When the anion-pillared metal-organic framework Cu(pyz)(pyz-NH2)SiF₆ is calculated with r2SCAN-D4, the binding of CO2 is 55.8 kJ/mol, the binding of C2H2 is 51.9 kJ/mol and the binding of Xe is 29.4 kJ/mol. When K on B in CHA-type silica with 0 Ge is calculated with PBE-D3, the binding of CO2 is 43.0 kJ/mol, the density is 1.60 g/cm³ and the largest sphere that passes is 3.2 Å. We ran r2SCAN-D4 on [Mg(SiF₆)(pyrazine)2]_n (ε = +1%) and found that its binding of CO2 is 44.4 kJ/mol and its binding of C2H2 is 48.7 kJ/mol. We ran r2SCAN-D4 on [Mg(NbOF₅)(pyrazine)2]_n (ε = +0.65%) and found that its binding of CO2 is 49.0 kJ/mol, its binding of C2H2 is 51.0 kJ/mol and its binding of Xe is 29.6 kJ/mol.